SiH4 on the Sc/Si-terminated ScSi(010) surface (c < a < b setting)
functional: detailed balance with unit sticking on rev-vdW-DF2
remark: this method missed its lab check on binding energies
log10 of the desorption rate constant in s⁻¹ (200 °C): 4.1
log10 of the desorption rate constant in s⁻¹ (300 °C): 6.0
log10 of the desorption rate constant in s⁻¹ (400 °C): 7.4

Be + Sc system (two neutral atoms in free space), lowest electronic state found, relative to the separate atoms
functional: scalar-relativistic r2SCAN
remark: not checked against measurements
interaction energy (2.2 Å apart): -0.692 eV